{"formula": "AgAl3", "sg": "No. 12", "xc": "DFT-PBEsol", "lattice constant a [Å]": 18.52, "lattice constant b [Å]": 2.921, "lattice constant c [Å]": 4.840, "density [g/cm³]": 4.822, "mean distance to the nearest neighbour [Å]": 2.750, "β of the conventional cell [°]": 96.66}
{"formula": "Ti4GeC3", "sg": "No. 215", "xc": "GFN1-xTB (tight binding)", "bulk modulus [GPa]": 107}
{"formula": "LaThW2B8", "sg": "No. 38", "xc": "DFT (r2SCAN)", "volume [Å³ per atom]": 11}
{"formula": "Nb6InPb", "sg": "No. 200", "xc": "MACE-MPA-0 (machine-learned potential)", "lowest optical phonon at the zone centre (negative if imaginary) [cm⁻¹]": 68.16}
{"formula": "Au5Ag2", "sg": "R-3m", "case": "-1.5% biaxial strain in the (0001) plane", "xc": "r2SCAN+rVV10", "density of states within about 0.2 eV of the Fermi level [states/eV per atom]": 0.262}
{"formula": "CdTiP2", "sg": "No. 160", "xc": "PET-OMAD-S (machine-learned potential)", "shear modulus (Hill average) [GPa]": 14.88, "Young's modulus (Hill average) [GPa]": 39.91, "elastic constant C11 [GPa]": 95.71, "elastic constant C12 [GPa]": 71.60, "elastic constant C13 [GPa]": 2.30, "elastic constant C33 [GPa]": 66.61}
{"formula": "Ga7As3Sb4", "sg": "No. 8", "xc": "hybrid DFT (HSE06)", "theoretical smallest direct gap [eV]": 0.656}
{"formula": "Li4BaMgSi2", "sg": "No. 25", "case": "-3.6% biaxial (100) strain at constant perpendicular cell length", "xc": "DFT (r2SCAN)", "energy relative to the unstrained cell [meV/atom]": 15.90, "mean in-plane stress, positive in tension [GPa]": -3.313}